First-principles data

Crystal, Symmetry, System, Method, Remark, Result
tetragonal Ag4BaAs2(001) surface, #136, 10.7 Å thin film, HSE, -, work function 3.99 eV
Cs4RuO4, I4/m, "(001) surface, 11.8 Å film", r2SCAN+D3(BJ)-ATM, not the ground state, largest spin moment on one atom 1.174 μB